Simulation summary

Fm-3m BaF2(111) on Fm-3m Pt(111); r2SCAN+rVV10 (remark: this method missed its lab check); electronic permittivity of the film along the normal: 2.30
Fm-3m BaF2(111) on Pm-3m RuAl(111); r2SCAN+rVV10 (remark: this method missed its lab check); electronic permittivity of the film along the normal: 2.30
cubic Pt(100) covered by rhombohedral YOF(0001); r2SCAN+rVV10 (remark: this method missed its lab check); electronic permittivity of the film along the normal: 3.11
P42/nmc HfO2(001), distorted by relaxation, on Fm-3m ZrN(100); r2SCAN+rVV10 (remark: this method missed its lab check); electronic permittivity of the film along the normal: 4.62
epitaxial Ba0.75Sr0.25O on Si(001), with 4 added O atoms; r2SCAN+rVV10 (remark: not checked against measurements); electronic permittivity of the film along the normal: 3.88
monolayer HfSe$_2$ covered by hexagonal BN(0001); r2SCAN+rVV10 (remark: this method missed its lab check); electronic permittivity of the film along the normal: 2.73
P21/c HfO2(10-1) on P4/mmm TiAl(101); r2SCAN+rVV10 (remark: this method missed its lab check); electronic permittivity of the film along the normal: 4.43
orthorhombic SrRuO$_3$(010) covered by orthorhombic SrZrO$_3$(010); r2SCAN+rVV10 (remark: this method missed its lab check); electronic permittivity of the film along the normal: 4.25
cubic Nb(110) covered by cubic BaF$_2$(111); r2SCAN+rVV10 (remark: this method missed its lab check); electronic permittivity of the film along the normal: 2.30
hexagonal WN(10-10) covered by tetragonal LaOBr(001); r2SCAN+rVV10 (remark: this method missed its lab check); electronic permittivity of the film along the normal: 4.27
hexagonal MoN(10-10) covered by tetragonal HfO$_2$(001); r2SCAN+rVV10 (remark: this method missed its lab check); electronic permittivity of the film along the normal: 4.47
P4/nmm LaOCl(001) on monolayer WSe2; r2SCAN+rVV10 (remark: this method missed its lab check); electronic permittivity of the film along the normal: 3.95
cubic Cu(111) covered by cubic CaF$_2$(111); r2SCAN+rVV10 (remark: this method missed its lab check); electronic permittivity of the film along the normal: 2.21
cubic Pt(100) covered by cubic MgAl$_2$O$_4$(100); r2SCAN+rVV10 (remark: this method missed its lab check); electronic permittivity of the film along the normal: 2.94
cubic Mo(110) covered by trigonal SiO$_2$(10-10); r2SCAN+rVV10 (remark: this method missed its lab check); electronic permittivity of the film along the normal: 2.43
cubic Cu(111) covered by trigonal La$_2$O$_3$(0001); r2SCAN+rVV10 (remark: this method missed its lab check); electronic permittivity of the film along the normal: 4.42
Fm-3m BaF2(111) on Fm-3m NbN(100); r2SCAN+rVV10 (remark: this method missed its lab check); electronic permittivity of the film along the normal: 2.30
cubic NiAl(110) covered by tetragonal HfO$_2$(100) (distorted by relaxation); r2SCAN+rVV10 (remark: this method missed its lab check); electronic permittivity of the film along the normal: 4.88
Fm-3m SrF2(111) on P42/mnm MoO2(001); r2SCAN+rVV10 (remark: this method missed its lab check); electronic permittivity of the film along the normal: 2.18
cubic TiN(100) covered by cubic BaF$_2$(110); r2SCAN+rVV10 (remark: this method missed its lab check); electronic permittivity of the film along the normal: 2.30
W(100) [Im-3m] covered by SiO$_2$(001) [P4$_1$2$_1$2]; r2SCAN+rVV10 (remark: this method missed its lab check); electronic permittivity of the film along the normal: 2.25
hexagonal WC(11-20) covered by cubic ZrO$_2$(110) (distorted by relaxation); r2SCAN+rVV10 (remark: this method missed its lab check); electronic permittivity of the film along the normal: 5.32
orthorhombic SrRuO$_3$(101) covered by tetragonal HfO$_2$(001); r2SCAN+rVV10 (remark: this method missed its lab check); electronic permittivity of the film along the normal: 4.44
tetragonal IrO$_2$(101) covered by TiO$_2$(101) [P4$_2$/mnm]; r2SCAN+rVV10 (remark: this method missed its lab check); electronic permittivity of the film along the normal: 7.43